## Cu7In6 (R-3m), Hg substituting for In (16-fold site), 1 in 24
DFT (r2SCAN) results
DOS within ~0.4 eV of EF: 0.326 states/eV per atom

## rhombohedral Hf3Zr2C4N (No. 166), neutral v(C) (next to 6 Hf), 30-atom cell
hybrid DFT (HSE06) results
DOS within ~0.4 eV of EF: 0.172 states/eV per atom

## 2H-NbTe2
rVV10 results
DOS within ~0.4 eV of EF: 0.808 states/eV per atom

## MgCu2O3 (Pmmn)
WC results
DOS within ~0.4 eV of EF: 0.355 states/eV per atom

## cubic MnFe2Al (No. 225), Au(Al), 1 in 8
r2SCAN+rVV10 results
remark: not the ground state
DOS within ~0.4 eV of EF: 0.916 states/eV per atom
spin polarization ratio near the Fermi energy: -46.42 %
M_tot per cell: 63.33 μB
maximum site-projected spin moment: 2.922 μB

## orthorhombic La4Pt3Cu (No. 25)
r2SCAN+SOC results
DOS within ~0.4 eV of EF: 0.755 states/eV per atom

## CaCd3Zn2N2As2 (Pm)
DFT (r2SCAN) results
DOS within ~0.4 eV of EF: 0.102 states/eV per atom

## orthorhombic WAlO4 (No. 47)
MGGAC results
DOS within ~0.4 eV of EF: 0.189 states/eV per atom